DFT results

Formula	Space group	Case	Method	Remark	Result
orthorhombic intermetallic Ta$_{3}$NbW$_{4}$	Pmmm, No. 47	Sc substituting for Ta (site 1 of 2), 16.7% Sc substitution	r2SCAN+SOC	-	density of states N(E) averaged over approximately E$_{F}$ ± 0.4 eV 0.857 states/eV per atom
cubic calcium aluminum oxide (Ca$_{3}$AlO)	Pm$\bar{3}$m, No. 221	-	r²SCAN	-	density of states N(E) averaged over approximately E$_{F}$ ± 0.4 eV 0.504 states/eV per atom
triclinic intermetallic Mo$_{4}$MgAl$_{19}$	P1, No. 1	close dopant pair	r²SCAN	-	density of states N(E) averaged over approximately E$_{F}$ ± 0.4 eV 0.212 states/eV per atom
orthorhombic manganese platinum oxide (MnPt$_{3}$O$_{6}$)	Cmmm, No. 65	-	PBEsol	not the ground state; doubtful: the moment doesn't fit the electron count, so bands are partly filled on this k-mesh	density of states N(E) averaged over approximately E$_{F}$ ± 0.4 eV 0.250 states/eV per atom; spin polarisation near the Fermi level 2.22 %; maximum site-projected spin moment 4.192 μ_B
trigonal lanthanum copper aluminum silicide (La$_{3}$CuAl$_{3}$Si$_{2}$)	P31m, No. 157	neutral missing Al atom, 27-site supercell	HSE03	-	density of states N(E) averaged over approximately E$_{F}$ ± 0.4 eV 0.390 states/eV per atom
cubic intermetallic ScTaFe$_{4}$	F$\bar{4}$3m, No. 216	neutral missing Ta atom, 24-site supercell	r2SCAN+rVV10	-	density of states N(E) averaged over approximately E$_{F}$ ± 0.4 eV 0.694 states/eV per atom; spin polarisation near the Fermi level -26.78 %; net spin magnetisation per cell 28.82 μ_B; maximum site-projected spin moment 2.407 μ_B
trigonal manganese rhodium antimonide (Mn$_{2}$Rh$_{3}$Sb)	P$\bar{3}$m1, No. 164	vanadium substituting for Mn, 1 out of 12	PBEsol	-	density of states N(E) averaged over approximately E$_{F}$ ± 0.4 eV 0.702 states/eV per atom; spin polarisation near the Fermi level 1.68 %; net spin magnetisation per cell 53.09 μ_B; maximum site-projected spin moment 3.829 μ_B
ε-Fe$_{5}$Al$_{8}$	-	Mo substituting for Al (12-fold site), 1 out of 16	HSE06	-	density of states N(E) averaged over approximately E$_{F}$ ± 0.4 eV 0.290 states/eV per atom; spin polarisation near the Fermi level -23.36 %; maximum site-projected spin moment 2.730 μ_B